Computed values

HSE06 with spin–orbit coupling predicts that Ge₀.₉₀₆₂₅Si₀.₀₉₃₇₅/Al₀.₈₇₅Ga₀.₁₂₅As₀.₈₁₂₅P₀.₁₈₇₅ on a (110) Ge substrate (remark: this method failed a lab check: barrier for electrons) has an electron barrier from the first layer into the second of 0.030 eV.

r2SCAN predicts that the InAlAs₂(001)–HfIr₃ interface has an interface energy of 0.82 J/m².

r2SCAN gives a Fe₃Ta electrode on a-ZrO₂ (remark: a learned potential made the glass) a work function of the parted electrode of 4.045 eV and a unrelaxed work of separation of 3.025 J/m².

r2SCAN+rVV10 with HSE06 band edges gives the AlF₃(101̄4) [R3̄c]/ScVO₄(101) [I4₁/amd] interface a valence offset (film less substrate) of -3.26 eV and a conduction offset (film less substrate) of 3.34 eV.

HSE06 gives B in place of Si at the interface of C49-TiSi2(131) on Si(111) (1.3×10¹⁴ per cm²) (remark: another sort of site lies lower; an idealized interface; the same calculation in r2SCAN failed its lab check) a segregation energy (from the interior of Si) of -0.74 eV, a segregation energy (from the interior of C49-TiSi2) of -0.02 eV, a partition energy (inside C49-TiSi2 less inside Si) of -0.73 eV and a shift of the electron barrier (doped less clean) of 0.05 eV.

r2SCAN+rVV10 gives I-42d CdGeAs2(100) on I-42d MgSiAs2(001), fit 3 (remark: not checked against measurements) a valence offset (film less substrate) of 0.38 eV and a conduction offset (film less substrate) of -0.94 eV.

r2SCAN gives the 6H-SiC(0001)–RuSb interface an interface energy of 1.24 J/m².

HSE06 predicts that nitrogen replacing silicon at the interface between Y₃Si₅(0001) and Si(111) (2D concentration of 1.3×10¹⁴ atoms per cm²) (remark: another sort of site lies lower; a lone dopant may differ; an idealized interface; the same calculation in r2SCAN failed its lab check) has a segregation energy (from the interior of Si) of -1.85 eV, a segregation energy (from the interior of Y3Si5) of -0.90 eV, a partition energy (inside Y3Si5 less inside Si) of -0.95 eV and a shift of the electron barrier (doped less clean) of 0.00 eV.

r2SCAN+rVV10 with HSE06 band edges gives the MoO₃(100) [Pnma]/Lu₂WO₆(100) [P2/c] interface a valence offset (film less substrate) of -1.72 eV and a conduction offset (film less substrate) of -3.26 eV.

r2SCAN+rVV10 with HSE06 band edges gives CdZnTe₂(112) [P4̄m2] [zincblende (110)] contacted by TaSe₃(001) [P2₁/m] (remark: this method failed a lab check: a barrier's change between two metals on one substrate) an electron barrier of 0.97 eV and a hole barrier of 0.56 eV.

r2SCAN+rVV10 predicts that a TaC(100) [Fm3̄m]/RbDyS₂(112̄0) [R3̄m] junction (remark: this method failed a lab check: work of separation) has a work of separation of 0.72 J/m².

r2SCAN predicts that a-Ta₀.₇Lu₀.₃O₂.₂ in contact with GaN (remark: a learned potential made the glass) has an insulator density of 7.775 g/cm³ and an insulator's optical permittivity of 3.894.

HSE06 with spin–orbit coupling gives Si₀.₈₇₅Ge₀.₀₆₂₅Sn₀.₀₆₂₅/Si on a (001) Si substrate an electron barrier from the first layer into the second of 0.002 eV, a hole barrier from the first layer into the second of 0.299 eV, a calculated first layer's gap of 0.822 eV and a calculated second layer's gap of 1.123 eV.

r2SCAN+rVV10 gives a ZrO₂(001) [P4₂/nmc]/MgGeP₂(001) [I4̄2d] junction a work of separation of 1.10 J/m², a shortest distance across of 1.70 Å and an interface dipole of 0.05 eV.

r2SCAN+rVV10 gives I4/mmm WSi2(101) on P21/m V2O5(001) a shortest distance across of 1.65 Å and an interface dipole of -2.03 eV.

r2SCAN+rVV10 predicts that a SiC(100) [F4̄3m]/NaMgAs(001) [P4/nmm] junction has a work of separation of 1.35 J/m², a shortest distance across of 2.40 Å and an interface dipole of 4.28 eV.

r2SCAN+rVV10 predicts that a Ta₂C(011̄1) [P3̄m1]/SnO₂(101) [P4₂/mnm] junction has a shortest distance across of 2.00 Å and an interface dipole of -1.06 eV.

r2SCAN+rVV10 predicts that a Mg(101̄0) [P6₃/mmc]/Sr₂Si(100) [Pnma] junction (remark: this method failed a lab check: work of separation) has a work of separation of 0.95 J/m².

r2SCAN+rVV10 gives the NbC(100)/1L GaSe junction a unrelaxed work of separation of 0.593 J/m², a spacing of 2.961 Å, a work function of the contact of 3.712 eV and a change of vacuum level on adding the sheet of 0.026 eV.

r2SCAN+rVV10 with HSE06 band edges gives the ScAlN₂(010) [Pmc2₁] [wurtzite (10-10)]/CaF₂(111) [Fm3̄m] interface a valence offset (film less substrate) of 5.32 eV and a conduction offset (film less substrate) of 0.04 eV.

r2SCAN+rVV10 predicts that a Pt₃Sn(111)/Pd-terminated delafossite-type PdCoO₂(0001) stack has a work of separation of 4.09 J/m², a contact angle of 0 degrees and a spacing of 2.26 Å.

HSE06 with r2SCAN's spin-orbit shift gives a vertical PtTeS/HfSe₂ heterostructure of monolayers a calculated lower sheet's gap of 1.132 eV and a calculated upper sheet's gap of 1.230 eV.

r2SCAN+rVV10 predicts that a Cu(111)/WSi-terminated W5Si3-type W₅Si₃(110) stack has a work of separation of 3.74 J/m², a work of adhesion (at most twice the metal's surface energy) of 3.71 J/m², a contact angle of 0 degrees and a spacing of 1.86 Å.

r2SCAN+rVV10 with HSE06 band edges predicts that R-3m Ba3V2O8(0001) on P63/mmc Al5C3N(0001) has a valence offset (film less substrate) of -3.18 eV and a conduction offset (film less substrate) of -0.14 eV.

r2SCAN+rVV10 with HSE06 band edges gives the Pb(100)/1L PtS₂ junction (remark: this method failed a lab check: a barrier's change between two contacts, against spectra) an electron barrier of 0.717 eV and a hole barrier of 1.933 eV.

r2SCAN with HSE06 band edges gives largely disordered Sc on amorphous HfO2 with 7 O/nm² between them (remark: a learned potential made the glass; doubtful) a hole barrier of 4.659 eV.

r2SCAN+rVV10 with HSE06 band edges predicts that Pnma HfSi(001) on Fm-3m CeO2(111) (remark: this method failed a lab check: a barrier's change between two metals on one substrate) has an electron barrier of 0.73 eV and a hole barrier of 2.74 eV.

r2SCAN predicts that the β-Ga₂O₃(001)–Tl interface has an interface energy of 1.48 J/m².

r2SCAN+rVV10 with HSE06 band edges gives an Ir(111)/GeO₂(0001) (quartz type) stack an electron barrier of 0.93 eV.

r2SCAN+rVV10 with HSE06 band edges gives the GaN(110) [F4̄3m]/YN(100) [Fm3̄m] interface a valence offset (film less substrate) of -1.24 eV and a conduction offset (film less substrate) of 0.70 eV.

r2SCAN+rVV10 gives a Ru(0001)/fluorite-type CdF₂(111) stack (remark: this method failed a lab check: a work of adhesion's change between two substrates) a work of separation of 1.16 J/m², a work of adhesion (at most twice the metal's surface energy) of 1.16 J/m² and a contact angle of 130 degrees.

r2SCAN gives a largely disordered PdZr electrode on a-Al₂O₃, with 4.5 interfacial O atoms per nm² (remark: a learned potential made the glass; this method failed its lab check) an effective work function of 4.040 eV.